First-principles data

crystal; space group; theory; remark; result; measured
Nb₃InO₉; #4; HSE06; -; "calculated direct gap E_g^dir 4.42 eV; calculated fundamental gap including spin–orbit effects 4.29 eV"; -
cubic zirconium oxide sulfide; -; r2SCANh; -; "calculated direct gap E_g^dir 4.20 eV; calculated fundamental gap including spin–orbit effects 3.46 eV; density ρ 4.96 g/cm³; signed distance to the hull of all other phases (positive above) -30 meV/atom"; density = 4.87 g/cm³ (cubic)
CaZr4O9; C2/m; HSE06; -; "calculated direct gap E_g^dir 3.46 eV; calculated fundamental gap including spin–orbit effects 3.46 eV"; -
ZnLi₂SiTe₄; #82; HSE06; -; calculated direct gap E_g^dir 2.64 eV; -
magnesium sulphite; #148; HSE06; -; calculated direct gap E_g^dir 6.47 eV; -
In₃AsS₃; #160; r2SCAN+rVV10; -; calculated direct gap E_g^dir 0.21 eV; -
TaSr₃As₃O; #62; HSE06; -; calculated direct gap E_g^dir 1.89 eV; -
ZnPrSbO; #129; HSE06; 4f levels left out; calculated direct gap E_g^dir 0.78 eV; -
Mg3ZnTe4; P-43m; HSE06; -; "calculated direct gap E_g^dir 2.76 eV; calculated fundamental gap including spin–orbit effects 2.47 eV; density ρ 4.14 g/cm³; signed distance to the hull of all other phases (positive above) 12 meV/atom"; -
8H-zinc monosulfide; -; HSE06; -; "calculated direct gap E_g^dir 3.30 eV; density ρ 4.05 g/cm³; signed distance to the hull of all other phases (positive above) -604 meV/atom"; "band gap = 3.83 eV (8H); ZnS (phase not stated): density = 4.1 g/cm³ (Ag-activated, small amount)"
SnBaTl₂Te₄; #121; HSE06; -; calculated direct gap E_g^dir 1.17 eV; -
ZnCd₂Te₃; #9; HSEsol; -; "calculated direct gap E_g^dir 1.70 eV; calculated fundamental gap including spin–orbit effects 1.40 eV; density ρ 5.86 g/cm³; signed distance to the hull of all other phases (positive above) 4 meV/atom"; -